DFT results

compound  symmetry  theory  result  experimental value
aluminum monotelluride  P$\bar{3}$m1  r²SCAN+rVV10  density 4.08 g/cm^3; decomposition energy (negative if stable) 6 meV atom⁻¹; cohesive energy (E$_{coh}$) 3.56 eV atom⁻¹  -
ScZr$_{2}$Pd$_{2}$  I4/mmm  DFT (r2SCAN)  density 7.60 g/cm^3; cohesive energy (E$_{coh}$) 5.37 eV atom⁻¹; density of states at the Fermi level 0.601 per eV per atom  -
AlBPN  R3m  r²SCAN+rVV10  density 3.00 g/cm^3; decomposition energy (negative if stable) 186 meV atom⁻¹; cohesive energy (E$_{coh}$) 5.50 eV atom⁻¹  -
Sc$_{4}$Pd$_{3}$Si  Im$\bar{3}$m  DFT (r2SCAN)  density 6.11 g/cm^3; decomposition energy (negative if stable) 53 meV atom⁻¹; cohesive energy (E$_{coh}$) 4.99 eV atom⁻¹; density of states at the Fermi level 0.57 per eV per atom  -
Ba$_{2}$AgSb  Fm$\bar{3}$m  r²SCAN+rVV10  density 5.95 g/cm^3; decomposition energy (negative if stable) 48 meV atom⁻¹; cohesive energy (E$_{coh}$) 3.47 eV atom⁻¹  -
Pt$_{2}$CuAl  I4/mmm  r²SCAN+rVV10  density 14.65 g/cm^3; decomposition energy (negative if stable) -52 meV atom⁻¹; cohesive energy (E$_{coh}$) 5.78 eV atom⁻¹; density of states at the Fermi level 0.23 per eV per atom  -
TiNiAl5  P4/mmm  DFT (r2SCAN)  density 3.77 g/cm^3; decomposition energy (negative if stable) 34 meV atom⁻¹; cohesive energy (E$_{coh}$) 4.35 eV atom⁻¹; density of states at the Fermi level 0.42 per eV per atom  -
Sr2CeOsO6  P21/c  DFT (r2SCAN)  density 7.04 g/cm^3; decomposition energy (negative if stable) 52 meV atom⁻¹; cohesive energy (E$_{coh}$) 5.97 eV atom⁻¹  -
La$_{2}$Ni$_{2}$Se  P6$_{3}$/mmc  DFT (r2SCAN)  density 6.79 g/cm^3; decomposition energy (negative if stable) 13 meV atom⁻¹; cohesive energy (E$_{coh}$) 4.99 eV atom⁻¹; density of states at the Fermi level 0.87 per eV per atom  -
BaAgC$_{8}$  P6mm  r²SCAN+rVV10  density 3.71 g/cm^3; decomposition energy (negative if stable) 55 meV atom⁻¹; cohesive energy (E$_{coh}$) 6.76 eV atom⁻¹; density of states at the Fermi level 0.24 per eV per atom  -
KC$_{2}$Sb  Cmcm  DFT (r2SCAN)  density 3.46 g/cm^3; decomposition energy (negative if stable) 39 meV atom⁻¹; cohesive energy (E$_{coh}$) 4.91 eV atom⁻¹; density of states at the Fermi level 0.17 per eV per atom  -
Pd$_{2}$Bi  P6$_{3}$/mmc  r²SCAN+rVV10  density 12.70 g/cm^3; decomposition energy (negative if stable) 61 meV atom⁻¹; cohesive energy (E$_{coh}$) 4.03 eV atom⁻¹; density of states at the Fermi level 0.45 per eV per atom  -
PdHfS$_{2}$  P3m1  DFT (r2SCAN)  density 7.53 g/cm^3; decomposition energy (negative if stable) 163 meV atom⁻¹; cohesive energy (E$_{coh}$) 5.30 eV atom⁻¹  -
Zr5Ge3Te  C2/c  DFT (r2SCAN)  density 7.27 g/cm^3; decomposition energy (negative if stable) 14 meV atom⁻¹; cohesive energy (E$_{coh}$) 5.63 eV atom⁻¹; density of states at the Fermi level 0.42 per eV per atom  -
AlWO$_{4}$  P2$_{1}$/c  r²SCAN+U  density 7.56 g/cm^3  AlWO4 (C2/m): density 7.69 g/cm³ (single crystal)
Ta$_{2}$Te$_{3}$  P6$_{3}$/mmc  r²SCAN+rVV10  density 10.02 g/cm^3; cohesive energy (E$_{coh}$) 5.15 eV atom⁻¹; density of states at the Fermi level 0.367 per eV per atom  -